Simulation summary

Q: What does r2SCAN meta-GGA give for an O vacancy with 2 N in place of 2 O beside it near the interface of amorphous Al2O3 on amorphous In3GaZn2O8 (0.4 Å into the amorphous In3GaZn2O8 from interface 1) (remark: one site in one model; a metastable level in HSE06; the glass itself may hold the carrier; involves a charge at which two N have bonded as N2 or its anion; includes a wider rearrangement of the stack; a broken-symmetry spin state; the same calculation in HSE06 missed its lab check)?
A: The transition level above valence band of amorphous In3GaZn2O8 (+3/+2) is 0.40 eV.

Task: estimate the HSE06 hybrid DFT result for near-interface C_O in an a-HfO2/a-In3GaZn2O8 stack (2.5 Å into the amorphous In3GaZn2O8 from interface 1) (remark: one site in one model; one charge is only metastable; includes a wider rearrangement of the stack; its depth differs with its charge; this method missed its lab check).
Answer: transition level above valence band of amorphous In3GaZn2O8 (+4/+3) 3.32 eV and transition level above valence band of amorphous In3GaZn2O8 (+2/+1) 3.47 eV